the H-transfer step from adsorbed CH$_{2}$CHCH$_{2}$O to the Ni(111) surface, CH$_{2}$CHCH$_{2}$O* → CH$_{2}$CHCHO* + H* was studied in RPBE//rev-vdW-DF2, where its activation barrier from the adsorbed reactant equals 0.48 eV.

A pair of substitutional Cu and S atoms on the Ru sublattice of hexagonal Ru (ruthenium metal) in P6$_{3}$/mmc, No. 194 (supercell of 96 sites, pair distance 2.36 Å, ideal sites 2.71 Å apart, 4 shared host neighbours) was studied in r²SCAN, where its shortest S-Ru distance equals 2.39 Å and its displacement of S off the lattice site equals 0.52 Å.

Within DD-PBE0 on HSE06 geometries, Rh$_\text{i}$ in 4H-carborundum in P6$_{3}$mc, No. 186 (4H polytype, charge +2, spin 1/2, about Cs symmetry, nucleus: Rh with 6 C at 2.16 to 2.32 Å and 5 Si at 2.16 to 2.63 Å, part of the defect and with the most spin) is found to have a net spin on the atom (in its Voronoi cell) of 0.501 electrons.

Within PBE0-D3(BJ)/SMD//B3LYP-D4, Sc-N bond breaking by HF(aq) in ScN modeled as a ScCl$_{2}$(H$_{2}$O)-NHSc(OH)$_{2}$(H$_{2}$O) cluster (microsolvated by 3 extra waters, 1 mol/L etchant, metal binds the entering ligand first) (remark: this method missed its lab check; includes the metal's uptake of water; the metal may hold too few waters; forms with a further bridge, which can be much lower, were left out) is found to have a Gibbs energy of the reactant complex relative to the separated reactants (25 °C) of -84.7 kJ/mol, a Gibbs energy of the first transition state relative to the separated reactants (Sc-F forms, 25 °C) of -54.1 kJ/mol, a Gibbs energy of the intermediate relative to the separated reactants (with the bond whole and a new group other than water on the metal, 25 °C) of -118.9 kJ/mol, a Gibbs energy of the second transition state relative to the separated reactants (Sc-N breaks and 2 H transfers, 25 °C) of -60.2 kJ/mol and a Gibbs energy of the product complex relative to the separated reactants (25 °C) of -174.0 kJ/mol.

MoO2Cl2 adsorbed on Mo(321) precovered with 5.4 Si per nm² (1.11 nm² cell) was studied in r2SCAN+rVV10//rev-vdW-DF2 (remark: the same calculation in rev-vdW-DF2 missed its lab check on clean surfaces; it may split as it lands), where its adsorption energy (negative if bound) equals -4.35 eV.

An O atom (bonded to 2 In and 2 Zn; 3.42 Å from the defect) at an O vacancy holding two H (charge 0; as two H on metals; the missing O was bonded to 3 In and 1 Ga; nearest metals Ga at 1.9 Å, In at 2.3 Å, In at 2.4 Å, In at 2.8 Å and Zn at 3.3 Å) in reduced-density amorphous InGaZnO$_{4}$ (ρ = 5.53 g cm⁻³) was studied in r²SCAN (remark: such values missed their lab check; a learned potential made the glass; includes a lasting rearrangement of the glass), where its quadrupole coupling C_Q of ¹⁷O equals 2.66 MHz and its field-gradient asymmetry η equals 0.80.

The band of the C-H stretch of CH3 bonded to C (the lower in wavenumber of 2 such; one mode per cell) at the reacting site after the step O-H* + AlEt3 → O-AlEt2* + C2H6 on hydroxylated m-HfO$_{2}$($\bar{1}$11) with 2.3 terminal and 2.3 bridging OH groups per nm² (supercell cross-section 1.3 nm²) was studied in rev-vdW-DF2 (remark: the product may have lower forms), where its mean length of the stretching bonds equals 1.111 Å.

An O atom (bonded to 2 H, and to Co of the surface) of intact adsorbed H2O on bare Co(0001) slab (coverage 1.19 × 10¹⁴ cm⁻²) was studied in RPBE ΔSCF on r2SCAN+rVV10 geometries (remark: not checked against measurements), where its core-level O 1s binding-energy shift (relative to O bonded to 2 H in gaseous H2O, after adding the adsorbate-free surface's work function) equals -1.90 eV.

Co on Zn's site in MgZnSe2 in P-4m2 (an ordered alloy) was studied in r2SCAN+rVV10 with HSE06 band edges (remark: this method missed its lab check on levels), where its zero phonon line (hole capture at charge -1) equals 2.67 eV, its relaxation energy (hole capture at charge -1) equals 0.24 eV, its mean phonon energy (hole capture at charge -1) equals 30 meV, its lower bound on the Huang Rhys factor (hole capture at charge -1) equals 8.2, its classical barrier to nonradiative capture (hole capture at charge -1) equals 6.03 eV and its emission width at 300 K (hole capture at charge -1) equals 0.28 eV.

Within PBEsol ΔSCF on r2SCAN+rVV10 geometries, a C atom (bonded to 3 H and C; one of 4 alike) of intact adsorbed Hf(NEtMe)4 on bare AlN(10-10) (coverage 0.59 per nm²) (remark: not checked against measurements; partly dissociated, with a bond stretched by over 18%; at best metastable, as a reacted form is lower) is found to have a core-level C 1s binding-energy shift (relative to C bonded to 3 H and C in gaseous Hf(NEtMe)4) of -0.25 eV.

diffusion of the interstitial Cu along the Σ13 (31-40) twin boundary in WC-type TaN was studied in RPBE (remark: not checked against measurements), where its segregation energy from the same defect in bulk TaN (negative if bound) equals -5.42 eV.

the protonolysis reaction PtHF$_{5}$(g) + H$_{2}$(g) → PtH$_{2}$F$_{4}$(g) + HF(g) was studied in PBE0-D3(BJ)//ωB97X-D3(BJ) (remark: the same calculation in ωB97M-V missed its lab check on transition metals' reaction enthalpies; a species has a lower, rearranged form; strong spin-orbit coupling is left out), where its reaction enthalpy at 298 K equals -450.8 kJ/mol.

Cd$_\text{Te}$ in alpha-tellurium(IV) oxide was studied in r²SCAN (remark: this charge state isn't settled), where its distance from the Cd atom to its nearest neighbour, O (charge 0) equals 2.17 Å, its displacement of the Cd atom from the lattice site (charge 0) equals 0.13 Å, its distance from the Cd atom to its nearest neighbour, O (charge -2) equals 2.19 Å and its displacement of the Cd atom from the lattice site (charge -2) equals 0.02 Å.

Within ωB97M-V//ωB97X-D3(BJ), the insertion reaction NiCl$_{2}$ + SiF$_{2}$ → Ni(SiClF$_{2}$)Cl in the gas phase (remark: this method missed its lab check on activation energies) is found to have a transition-state enthalpy at 298 K (relative to the separated reactants, triplet path, step 2 of 2) of -87.9 kJ/mol.

Interstitial Cr (Cr$_\text{i}$) diffusion in hexagonal TiB$_{2}$ (titanium diboride) in P6/mmm, No. 191 was studied in r²SCAN, where its Bader charge of Cr (in the lowest state) equals 0.23 e, its magnetic moment of Cr (in the lowest state) equals 0 μB, its relaxation volume (in the lowest state) equals 17.1 Å³, its shortest Cr-Ti distance (in the lowest state) equals 1.76 Å and its shortest Cr-B distance (in the lowest state) equals 1.97 Å.

the reaction CO* → C* + O* on Al/Co-terminated CoAl(110) was studied in optB88-vdW//rev-vdW-DF2 (remark: not checked against measurements), where its reaction energy (each species adsorbed separately) equals 0.19 eV.